Simulation summary

Zr₂NaCS₂ [P-3m1, trigonal] | GGA-PBEsol | electron-phonon resistivity at room temperature along the direction of highest conductivity: 19.72 μΩ·cm | ρ_max/ρ_min over crystal directions: 22.11 | phonon-limited electrical resistivity at 77 K from the Ziman formula: 2.67 μΩ·cm | phonon-limited (1/ρ)(dρ/dT) at room temperature: 0.43 % per K | Drude scattering time τ at room temperature: 12.1 fs | DFT-PBEsol intraband plasma frequency: 3.74 eV
Ca2Pd2Zn [Immm] | GGA-PBEsol | electron-phonon resistivity at room temperature along the direction of highest conductivity: 5.89 μΩ·cm | ρ_max/ρ_min over crystal directions: 1.81 | phonon-limited electrical resistivity at 77 K from the Ziman formula: 1.52 μΩ·cm | phonon-limited (1/ρ)(dρ/dT) at room temperature: 0.35 % per K | Drude scattering time τ at room temperature: 22.5 fs | DFT-PBEsol intraband plasma frequency: 5.11 eV
Ti₅Na₂C₃O₄ [R-3m, rhombohedral] | r²SCAN | electron-phonon resistivity at room temperature along the direction of highest conductivity: 15.23 μΩ·cm | ρ_max/ρ_min over crystal directions: 287.18 | phonon contribution to the resistivity at 77 K (Ziman formula, r2SCAN meta-GGA): 1.08 μΩ·cm | temperature coefficient of resistivity (TCR) due to electron-phonon scattering at room temperature, calculated with r2SCAN: 0.486 % per K | Drude momentum relaxation time at room temperature calculated with r²SCAN: 14.5 fs | r2SCAN plasma frequency: 3.85 eV
YZr2N3 [I4/mmm] | GGA-PBEsol | electron-phonon resistivity at room temperature along the direction of highest conductivity: 17.14 μΩ·cm | ρ_max/ρ_min over crystal directions: 1.13 | square-wire resistivity ρ (w = 8 nm, T = 300 K): 28.1 μΩ·cm
BiHgK [F-43m, cubic] | GGA-PBEsol | electron-phonon resistivity at room temperature along the direction of highest conductivity: 56.51 μΩ·cm | ρ_max/ρ_min over crystal directions: 1.00 | phonon-limited electrical resistivity at 77 K from the Ziman formula: 13.18 μΩ·cm | phonon-limited (1/ρ)(dρ/dT) at room temperature: 0.34 % per K | Drude scattering time τ at room temperature: 22.9 fs | DFT-PBEsol intraband plasma frequency: 1.94 eV
δ′-dititanium nitride | GGA-PBEsol | electron-phonon resistivity at room temperature along the direction of highest conductivity: 29.33 μΩ·cm | ρ_max/ρ_min over crystal directions: 1.32 | square-wire resistivity ρ (w = 8 nm, T = 300 K): 45.3 μΩ·cm
rock salt thorium monosulphide | r²SCAN | electron-phonon resistivity at room temperature along the direction of highest conductivity: 11.41 μΩ·cm | ρ_max/ρ_min over crystal directions: 1.00 | phonon contribution to the resistivity at 77 K (Ziman formula, r2SCAN meta-GGA): 2.26 μΩ·cm | temperature coefficient of resistivity (TCR) due to electron-phonon scattering at room temperature, calculated with r2SCAN: 0.35 % per K | Drude momentum relaxation time at room temperature calculated with r²SCAN: 12.6 fs | r2SCAN plasma frequency: 5.83 eV
Ti₂CsAs₂H [P4/mmm, tetragonal] | GGA-PBEsol | electron-phonon resistivity at room temperature along the direction of highest conductivity: 33.62 μΩ·cm | ρ_max/ρ_min over crystal directions: 4.25 | phonon-limited electrical resistivity at 77 K from the Ziman formula: 5.92 μΩ·cm | phonon-limited (1/ρ)(dρ/dT) at room temperature: 0.38 % per K | Drude scattering time τ at room temperature: 11.2 fs | DFT-PBEsol intraband plasma frequency: 3.11 eV
Cu2Sb [P4/nmm] | GGA-PBEsol | electron-phonon resistivity at room temperature along the direction of highest conductivity: 8.60 μΩ·cm | ρ_max/ρ_min over crystal directions: 1.20 | phonon-limited electrical resistivity at 77 K from the Ziman formula: 1.73 μΩ·cm | phonon-limited (1/ρ)(dρ/dT) at room temperature: 0.35 % per K | Drude scattering time τ at room temperature: 12.4 fs | DFT-PBEsol intraband plasma frequency: 6.59 eV
HfSb [P6₃/mmc, hexagonal] | r²SCAN | electron-phonon resistivity at room temperature along the direction of highest conductivity: 16.93 μΩ·cm | ρ_max/ρ_min over crystal directions: 3.87 | phonon contribution to the resistivity at 77 K (Ziman formula, r2SCAN meta-GGA): 6.87 μΩ·cm | temperature coefficient of resistivity (TCR) due to electron-phonon scattering at room temperature, calculated with r2SCAN: 0.35 % per K | Drude momentum relaxation time at room temperature calculated with r²SCAN: 11.8 fs | r2SCAN plasma frequency: 3.51 eV
NaC₃ [P-3m1, trigonal] | GGA-PBEsol | electron-phonon resistivity at room temperature along the direction of highest conductivity: 7.89 μΩ·cm | ρ_max/ρ_min over crystal directions: 56.83 | square-wire resistivity ρ (w = 8 nm, T = 300 K): 15.0 μΩ·cm
PtTe [R-3m, rhombohedral] | GGA-PBEsol | electron-phonon resistivity at room temperature along the direction of highest conductivity: 10.48 μΩ·cm | ρ_max/ρ_min over crystal directions: 1.91 | phonon-limited electrical resistivity at 77 K from the Ziman formula: 2.53 μΩ·cm | phonon-limited (1/ρ)(dρ/dT) at room temperature: 0.35 % per K | Drude scattering time τ at room temperature: 9.8 fs | DFT-PBEsol intraband plasma frequency: 6.34 eV
CaGa [Cmcm] | r²SCAN | electron-phonon resistivity at room temperature along the direction of highest conductivity: 21.42 μΩ·cm | ρ_max/ρ_min over crystal directions: 4.40 | phonon contribution to the resistivity at 77 K (Ziman formula, r2SCAN meta-GGA): 8.33 μΩ·cm | temperature coefficient of resistivity (TCR) due to electron-phonon scattering at room temperature, calculated with r2SCAN: 0.35 % per K | Drude momentum relaxation time at room temperature calculated with r²SCAN: 6.9 fs | r2SCAN plasma frequency: 4.19 eV
AlThLa₂ [Cmcm, orthorhombic] | GGA-PBEsol | electron-phonon resistivity at room temperature along the direction of highest conductivity: 140.50 μΩ·cm | ρ_max/ρ_min over crystal directions: 1.44 | phonon-limited electrical resistivity at 77 K from the Ziman formula: 39.85 μΩ·cm | phonon-limited (1/ρ)(dρ/dT) at room temperature: 0.34 % per K | Drude scattering time τ at room temperature: 3.0 fs | DFT-PBEsol intraband plasma frequency: 3.09 eV
In₂Mg₃N [P-3m1, trigonal] | r²SCAN | electron-phonon resistivity at room temperature along the direction of highest conductivity: 13.67 μΩ·cm | ρ_max/ρ_min over crystal directions: 13.16 | phonon contribution to the resistivity at 77 K (Ziman formula, r2SCAN meta-GGA): 4.09 μΩ·cm | temperature coefficient of resistivity (TCR) due to electron-phonon scattering at room temperature, calculated with r2SCAN: 0.349 % per K | Drude momentum relaxation time at room temperature calculated with r²SCAN: 9.9 fs | r2SCAN plasma frequency: 5.01 eV
V2CAs [P63/mmc] | GGA-PBEsol | electron-phonon resistivity at room temperature along the direction of highest conductivity: 20.93 μΩ·cm | ρ_max/ρ_min over crystal directions: 1.57 | phonon-limited electrical resistivity at 77 K from the Ziman formula: 2.01 μΩ·cm | phonon-limited (1/ρ)(dρ/dT) at room temperature: 0.43 % per K | Drude scattering time τ at room temperature: 10.1 fs | DFT-PBEsol intraband plasma frequency: 4.19 eV